DFT results

PW91 predicts that ordered PbS0.2Te0.8 [I4/mmm, no. 139] has a hole effective mass (harmonic mean over directions) of 0.131 m0. DFT-PBEsol predicts that a freestanding sheet of molybdenum selenide MoSe2 has a hole effective mass (harmonic mean over directions) of 0.644 m0. DFT-PBE predicts that the niobium oxide Nb2O5 [Pbam, no. 55] (+1.5% biaxial strain in the (010) plane, other dimensions held) (remark: doubtful) has a hole effective mass (harmonic mean over directions) of 5.491 m0. DFT-PBE gives InY3Al2N6 [P3m1] a hole effective mass (harmonic mean over directions) of 0.481 m0. r2SCAN+D3(BJ) gives ordered AlSe0.75S0.25 [P3m1, no. 156] a hole effective mass (harmonic mean over directions) of 0.548 m0. GLLB-SC gives ordered W0.5Mo0.5Se2 [P-6m2, no. 187] a hole effective mass (harmonic mean over directions) of 0.925 m0. DFT-PBEsol predicts that HfSiZr2O8 [I-42m, no. 121] has a hole effective mass (harmonic mean over directions) of 2.010 m0. PBE+D2 gives the aluminum nitride AlN (+1% uniaxial strain along [0001]) a hole effective mass (harmonic mean over directions) of 0.746 m0, a total energy per atom referenced to zero strain of 1.122 meV/atom and a uniaxial stress σ (positive in tension) of 3.502 GPa. DFT (LDA) gives Na2SeO3 [P321, no. 150] (+1.5% biaxial strain in the (0001) plane) a hole effective mass (harmonic mean over directions) of 7.298 m0. GFN1-xTB (tight binding) predicts that ordered Si2.5Ge0.5N4 [Pm, no. 6] (+1% biaxial strain in the (001) plane) has a hole effective mass (harmonic mean over directions) of 1.837 m0, a total energy per atom referenced to zero strain of 2.287 meV/atom and a mean biaxial stress (tension positive) of 3.144 GPa. PBE+D3(BJ) gives Mg2GeSiO6 [Cc, no. 9] a hole effective mass (harmonic mean over directions) of 3.760 m0. DFT (LDA) predicts that InSbSe3 [R3m] (-0.75% biaxial strain in the (0001) plane) (remark: doubtful: the gap is so narrow that the bands may be inverted) has a hole effective mass (harmonic mean over directions) of 0.293 m0.